* Pm-3m ThTe(100) on Imma Zn2SnO4(001) [spinel (100)]: r2SCAN+rVV10 d_min (film–substrate) 2.14 angstrom, interface dipole potential step ΔV 0.07 eV
* cubic GaP(110)/tetragonal ZnIn2Se4(100) stack: r2SCAN+rVV10 work per unit area to separate the interface into two free surfaces 0.57 J m-2, d_min (film–substrate) 2.26 angstrom, interface dipole potential step ΔV -0.72 eV
* Rh(111)–rhombohedral perovskite-type LaAlO3(10−10) interface: r2SCAN+rVV10 interfacial distance 1.75 angstrom
* tetragonal InGaAs2(100) [zincblende (110)]/tetragonal AlGaAs2(100) [zincblende (110)] heterostructure: r2SCAN+rVV10 with dielectric-dependent hybrid r2SCAN band edges (remark: not checked against measurements) valence band offset of InGaAs2 with respect to AlGaAs2 0.46 eV, conduction band offset of InGaAs2 with respect to AlGaAs2 -0.81 eV
* crystalline Ir3Nb on amorphous Al2O3 with 2 O/nm² between them: r2SCAN with HSE06 band edges (remark: a learned potential made the glass; doubtful) Schottky barrier height for holes 3.511 eV
* ScAu on GaN(0001): DFT (r2SCAN) specific interfacial energy 0.27 J m-2
* I4/mcm Co2B(101) on Amm2 BaTiO3(100): r2SCAN+rVV10 d_min (film–substrate) 1.44 angstrom, interface dipole potential step ΔV 0.07 eV
* Ru(10-10) contact to ML ZrSe2: r2SCAN+rVV10 (remark: the sheet didn't stay whole) unrelaxed work of separation W_sep 1.816 J m-2, interlayer distance 1.887 angstrom, contact work function 4.878 eV, ΔE_vac on adding the sheet 0.169 eV
* orthorhombic Sr2Sn(100)/orthorhombic Si2N2O(110) heterostructure: r2SCAN+rVV10 with HSE06 band edges valence band offset of Sr2Sn with respect to Si2N2O 3.82 eV, conduction band offset of Sr2Sn with respect to Si2N2O -2.30 eV
* Pt3Ga/4H-SiC(0001): r2SCAN with HSE06 band edges (remark: this method failed its lab check) Schottky barrier height for electrons 1.96 eV, Schottky barrier height for holes 1.18 eV
* VPt/AlN(0001): DFT (r2SCAN) specific interfacial energy 2.08 J m-2
* cubic GaSb(110)/tetragonal InGaSb2(100) [zincblende (110)] heterostructure, lattice match 3: r2SCAN+rVV10 with HSE06 band edges (remark: this method missed its lab check) valence band offset of GaSb with respect to InGaSb2 -0.07 eV, conduction band offset of GaSb with respect to InGaSb2 0.44 eV
* tetragonal Mg2NF(001)/tetragonal Sr2ZnN2(001) heterostructure: r2SCAN+rVV10 with HSE06 band edges valence band offset of Mg2NF with respect to Sr2ZnN2 -1.84 eV, conduction band offset of Mg2NF with respect to Sr2ZnN2 0.21 eV
* crystalline Ta3MoC4 on amorphous Al2O3: DFT (r2SCAN) (remark: a learned potential made the glass; this method failed its lab check) effective workfunction Φ_eff 4.212 eV
* hexagonal Ti5Si3(10-10) on top of tetragonal Zr3GeO8(001): r2SCAN+rVV10 with HSE06 band edges (remark: this method failed a lab check: a barrier's change between two metals on one substrate) Schottky barrier height for electrons 1.20 eV, Schottky barrier height for holes 4.51 eV
* BaSi on Si(001), with segregated Sb: DFT (r2SCAN) specific interfacial energy 0.23 J m-2